| Compound | Theory | Common logarithm of the specific contact resistance ρc in Ω·cm² |
|---|---|---|
| B substituting for Si in plane 5 (site 2, 4 Si neighbors) at the a-Ti0.50Si0.50/Si interface, sample 5 | a tunnelling model on r²SCAN (VASP, relaxed) | -9.37 |